Q: What does CCSD(T)//ωB97X-D3(BJ) give for the capture of a free electron by vapor-phase GaCl(PH3) with dissociation to GaCl⁻ + PH3 (remark: not checked against measurements)?
A: The thermochemical threshold E_th(0 K) is -0.08 eV.

Task: estimate the a collision-limit estimate on ωB97M(2)//PBE0-D3(BJ) result for the gas-phase reaction [In(OEt)]2 → 2 In(OEt) (remark: not checked against measurements).
Answer: upper-limit estimate of log10(k_∞ / s⁻¹) at T = 200 °C 1.4, upper-limit estimate of log10(k_∞ / s⁻¹) at T = 300 °C 4.4 and upper-limit estimate of log10(k_∞ / s⁻¹) at T = 400 °C 6.5

Q: What does r2SCAN + Boltzmann transport with a constant relaxation time give for MoP2 (space group Cmc21) (r2SCAN structure, axes a < c < b) (remark: this method missed its lab check on Hall coefficients for a constant mean free path; a component's sign depends on the scattering that is assumed; so anisotropic that a polycrystal's value can lie far from the mean)?
A: The ordinary low-field Hall coefficient R_H for B ∥ a at 295 K (negative for electrons) is -29.7 ×10⁻¹⁰ m³/C, the ordinary Hall coefficient for B ∥ b and ω_cτ ≪ 1 at 295 K (R_H < 0 for electrons) is -8.03 ×10⁻¹⁰ m³/C, the R_H (ordinary, B → 0, B ∥ c, T = 295 K, negative if electron-like) is -29.6 ×10⁻¹⁰ m³/C and the orientationally averaged weak-field ordinary Hall coefficient at 295 K is -22.4 ×10⁻¹⁰ m³/C.

Q: What does PBEsol + Boltzmann transport with electron-phonon scattering give for L12 Pt3Y (space group Pm-3m) (remark: the same calculation in r2SCAN missed its lab check)?
A: The phonon contribution to the electrical resistivity at 295 K is 13.8 μΩ cm and the electron mean free path at 295 K, ρλ/ρ_ph is 7.53 nm.

Task: estimate the r²SCAN result for an O atom (neighbours Ga at 1.81 Å (which has 4 O), Zn at 1.99 Å (4 O), In at 2.06 Å (4 O); 1.8 Å from the defect) at an O vacancy (charge +2; the missing O was bonded to 3 In and 1 Ga; nearest metals Ga at 2.1 Å, In at 2.4 Å, In at 2.4 Å, In at 2.6 Å and In at 3.1 Å) in underdense amorphous InGaZnO4 of density 5.53 g/cm³ (remark: such values missed their lab check; a learned potential made the glass).
Answer: ¹⁷O NMR quadrupolar coupling parameter C_Q 5.28 MHz and asymmetry η_Q of the quadrupole coupling tensor 0.55

Q: What does RPBE//r2SCAN+rVV10 give for the etch step (*Ge)(*GeH)2GeH + HCl(g) → (*Ge)(*GeH)GeHCl + *GeH2 (HCl breaking the Ge-Ge chain bond) on slab of Ge(110) whose top-layer atoms are each capped with one H (1.36 nm² supercell) (remark: not checked against measurements)?
A: The E_ads of the reactant (negative if bound) is 0.04 eV and the reaction energy from separated reactants to product is 0.97 eV.

Task: estimate the r2SCAN+rVV10 result for one Bi atom on free-standing graphene with a 21.8° tilt boundary of pentagons and heptagons (where it lands) (remark: this method missed its lab check).
Answer: atom-to-midplane distance of the sheet 3.60 Å

Q: What does r2SCAN+rVV10 give for the reaction In(CH3)2* → InCH3* + CH3* (decomposition of an adsorbed fragment; the group's CH3 moves to a surface Si atom that is three or more bonds from its site, and its In atom bonds to a surface Si atom that is two bonds from its site) at the two atoms of one dimer (Si-In(CH3)2 and Si-CH3) on otherwise clean silicon (001)-(2×1) surface (surface cell area 2.36 nm²) (remark: the surface rearranged as it relaxed)?
A: The ZPE correction to the barrier is -0.02 eV.

Task: estimate the r2SCAN+rVV10 result for the band of the O-H stretch of weakly hydrogen-bonded OH bonded to two Al and Mo (one mode per cell) at the reacting site after the step O-H* + O-MoF5* → (O)2MoF4* + HF (earlier: MoF6 binds at O-H and loses F as HF) on hydroxylated α-Al2O3(0001), with 15.3 bridging OH per nm² (1.4 nm² cell) (remark: not checked against measurements; the product may have lower forms).
Answer: infrared intensity per cell for polarization perpendicular to the surface 1.5 km/mol

Q: What does r2SCAN+rVV10 give for polar orthorhombic (Pca21) ZrO2 with Sc on 12.5% of the cation sites and Ta on 12.5% of the cation sites (stress-free, one quasi-random Zr24Sc4Ta4O64 cell, uniform polarization reversal through the tetragonal structure) (remark: not checked against measurements)?
A: The activation barrier for ferroelectric switching is 51.9 meV per formula unit, the energy offset of the reversed-polarization state from the starting state, without dopant migration is -0.5 meV per formula unit and the half of the polarisation reversal 2P_s along the c-axis is 54.1 μC/cm2.

Q: What does HSE give for an O₂Ge≡Ge• centre near the GeO2/Ge(001) interface, model 2 (1.2 Å deep in a-GeO2, measured from interface 1) (remark: one site in one model)?
A: The M_tot (spin) for charge state 0 is 1 μB, the nearest-neighbor distance of the Ge atom, to O, charge state 0 is 1.778 Å, the q_IAO(Ge), charge state 0 is 0.86 e and the Hirshfeld spin moment of the Ge atom carrying the most spin, charge state 0 is 0.43 μB.

Task: estimate the transition-state theory on CCSD(T)//PBE0-D3(BJ) result for the gas-phase reaction TaI5 + H2 → TaHI4 + HI (remark: not checked against measurements; the saddle lies below the separated products).
Answer: log10 k_eff (s⁻¹) per molecule at 100 Pa co-reactant pressure and 200 °C -6.6, log10 k_eff (s⁻¹) per molecule at 100 Pa co-reactant pressure and 300 °C -4.8 and log10 k_eff (s⁻¹) per molecule at 100 Pa co-reactant pressure and 400 °C -3.6

Q: What does HSE give for an Au-for-Si substitution (AuSi) in beta-trisilicon tetranitride (charge +1, spin 1, about C1 symmetry, nucleus: Si with 4 N at 1.69 to 1.77 Å, 3.3 Å from the atom with the most spin)?
A: The Voronoi spin population of the atom is 0.009 electrons, the s-projected spin magnetization within the atom's PAW sphere is -0.002 electrons, the p contribution to the site's PAW-sphere spin magnetisation is -0.003 electrons and the integrated d spin density inside the atomic PAW sphere is 0.009 electrons.

Task: estimate the r2SCAN+rVV10 result for B3-type GaN with cation-site occupancies of 25% Ca and 12.5% Ta (relaxed lattice parameters and positions (zero stress), one Ga30Ca12Ta6N48 SQS, no configurational averaging).
Answer: ECN of N 3.3 and mean N bond length 1.981 Å

Task: estimate the r²SCAN result for an O vacancy (charge +2) in amorphous mixed oxide of indium, gallium and zinc in the atomic proportions 3:1:1 (remark: not checked against measurements; a learned potential made the glass; without the cell's charged background, about 0.2 eV higher per unit of positive charge; with the core hole its sign may differ; some sites aren't minima in HSE06; some sites include a lasting rearrangement of the glass).
Answer: O 1s core-level shift ΔE_B in the initial-state approximation, averaged over all O within 4 Å of the defect and referenced to those atoms without the defect (mean value for 16 sites) 0.21 eV, ΔBE(O 1s) (initial state, with defect minus without for the same atoms, mean over O at r ≤ 4 Å from the defect, min over 16 sites) -0.02 eV and initial-state O 1s ⟨E_B(with defect) − E_B(without defect)⟩ over the same O atoms within 4 Å of the defect (maximum of 16 sites) 0.42 eV

Q: What does CCSD(T)//ωB97X-D3(BJ) give for the gas-phase dissociative ionization e⁻ + CH2CHO → CH2=C=O⁺ + H + 2 e⁻ (parent molecule: vinoxy radical) (remark: not checked against measurements)?
A: The thermochemical threshold E_th(0 K) is 11.08 eV.